[DFT (r2SCAN)] AgAl3O5 (P-62m): calculated Eg = 2.59 eV
[DFT (r2SCAN)] K4(SeS)(CO3) (P3m1): shear elastic modulus = 11 GPa, Young's modulus = 29 GPa